DFT results

With r2SCAN molecular dynamics, we obtain for one impact of a neutral 25 eV Ar atom on α-quartz SiO₂(0001) with 9.7 geminal silanols per nm², Cl-substituted at 6.3 OH sites per nm² (θ = 0°, aim point 0.1 Å from the topmost Si atom, impact parameters 1.97 Å to Cl at 2.7 Å above the top and 1.32 Å to H at 1.7 Å above the top, T = 0 K) (remark: not checked against measurements; one trajectory, not a mean) an exit angle of the HCl (loose before the impact) ejected from the front (from the normal) of 75 degrees, a θ_out of reflected Ar w.r.t. the surface normal of 27 degrees and a total scattering angle of reflected Ar with respect to the incident beam direction of 153 degrees.